{"compound": "NiAu8", "space_group": "I4/mmm", "method": "AM05", "theoretical band gap [eV]": 0.00}